Simulation summary

When a two-dimensional crystal of α-argentic fluoride (space group Pbca, #61) (2 layers) is calculated with PBE+D3(BJ), the workfunction is 6.9 eV.